First-principles data

H-C-Si-O glass (26 at.% C, 16 at.% Si and 10 at.% O, balance H, ρ = 2.083 g/cm³) by r2SCAN+rVV10 (remark: a learned potential made the glass) -> Young's modulus E 93.9 GPa, mean nearest-neighbour bond distance 1.754 Å, formation energy per atom (E_form) -0.493 eV per atom, pressure 7.4 GPa
amorphous Si57B43 oxynitride with 20% N by r²SCAN (remark: a learned potential made the glass) -> εs 4.32
Ti-Bi-Zr-O glass (cation ratio Ti:Bi:Zr = 87:8:5) by r2SCAN+rVV10 (remark: a learned potential made the glass) -> mass density 4.542 g cm⁻³, Young's modulus E 121 GPa, mean cationic coordination number ⟨CN⟩ 5.74, mean nearest-neighbour bond distance 1.990 Å, formation energy per atom (E_form) -3.19 eV per atom
silicon lithium boron oxide glass (Si0.61Li0.25B0.14O1.555) by r2SCAN+rVV10 (remark: a learned potential made the glass) -> mass density 2.287 g cm⁻³, Young's modulus E 64.0 GPa, mean cationic coordination number ⟨CN⟩ 3.82, mean nearest-neighbour bond distance 1.684 Å, formation energy per atom (E_form) -2.82 eV per atom
silicon lithium boron oxide glass (Si0.38Li0.35B0.27O1.34) by r2SCAN+rVV10 (remark: a learned potential made the glass) -> mass density 2.260 g cm⁻³, Young's modulus E 59.0 GPa, mean cationic coordination number ⟨CN⟩ 3.71, mean nearest-neighbour bond distance 1.703 Å, formation energy per atom (E_form) -2.72 eV per atom
zirconium bismuth tungsten oxide glass (Zr0.5Bi0.25W0.25O2.125) by r2SCAN with HSE06's shift (remark: a learned potential made the glass) -> calculated Tauc gap energy ET 3.82 eV, n at 633 nm 2.146
amorphous Sn35Ge30W20Zn15 oxide by r2SCAN+rVV10 (remark: a learned potential made the glass) -> mass density 5.613 g cm⁻³, Young's modulus E 72.2 GPa, mean cationic coordination number ⟨CN⟩ 4.99, mean nearest-neighbour bond distance 1.932 Å, formation energy per atom (E_form) -1.83 eV per atom
Ni-Ti-N glass (28 at.% Ti and 22 at.% N, balance Ni) by r²SCAN (remark: a learned potential made the glass) -> mass density 6.825 g cm⁻³, average coordination number Z 10.4, mean nearest-neighbour bond distance 2.481 Å, formation energy per atom (E_form) -0.627 eV per atom